Computed values

- isolated slab with 6 metal-atom layers built from bulk ferroelectric Pca21 Hf₀.₅Zr₀.₅O₂ in the (010) orientation, polar axis c, Hf and Zr in alternate planes, 2×1 cell, bare, doped with 1 Ge for Hf per 53 Å² cell, dopants in the second cation layer: one-shot HSE06 on r2SCAN+rVV10 orbitals and geometries (remark: the same calculation in r2SCAN+rVV10 missed its lab check) segregation energy from the film's middle (negative if favorable) -0.560 eV per Ge
- Er-substituted Pbca Hf₀.₅Zr₀.₅O₂ (antipolar orthorhombic), Er/(all cations) = 6.25%, compensating O vacancy site fraction = 1.56%, coherent with the (001) plane of the polar phase at 0% biaxial strain, in its own most stable orientation, one SQS supercell (Hf₁₅Zr₁₅Er₂O₆₃): PBEsol (remark: not checked against measurements; 4f levels left out) calculated band gap (counting any defect levels) 3.50 eV
- (101) face of α-cristobalite (SiO₂) bearing 4.9 single silanols (≡Si–OH) per square nanometre, reaction O-H* + BCl3 + H2O → O-BCl2* + HCl + H2O (first ligand exchange), computational cell spanning 1.63 nm^2: transition-state theory on rev-vdW-DF2//r2SCAN+rVV10 (remark: r2SCAN+rVV10 missed its lab check on barriers; the products lie above the transition state) log10 of the rate constant of crossing the barrier in s⁻¹ (from an intermediate, 100 °C) 7.6, log10 of the rate constant of crossing the barrier in s⁻¹ (from an intermediate, 200 °C) 9.0, log10 of the rate constant of crossing the barrier in s⁻¹ (from an intermediate, 300 °C) 9.9, log10 of the rate constant of crossing the barrier in s⁻¹ (from an intermediate, 400 °C) 10.5
- S substituting for Si at the coincidence interface of tetragonal MoSi2(110) with N-terminated wurtzite AlN(000-1), one solute atom per 0.71 nm², matched at 4:9 surface cells, rotated by 0.1°, AlN strained by -2.8% and -3.1%: r2SCAN (remark: not checked against measurements; an idealized interface, with no sites tried inside the AlN) segregation energy from a substitutional site in bulk MoSi2 (negative if bound) (most stable site) -1.28 eV